First-principles data

The (100) surface plane of FeNi<sub>4</sub>Pd (#12) (11.3 Å thick film) was studied in EAM (force field), where its surface energy γ equals 1.90 J/m².
The (010) surface plane of La<sub>6</sub>S<sub>2</sub>SeTe<sub>3</sub> (#12) (12.9 Å thick film) was studied in vdW-DF (remark: doubtful: it includes the strain energy of another functional's geometry), where its surface energy γ equals 0.93 J/m².